| crystal | space group | system | method | magnetic moment [Bohr magnetons per atom] |
|---|---|---|---|---|
| (010) FeB4 surface | Pnnm, #58 | 7.9 Å slab | DFT (LDA) | 0.0 |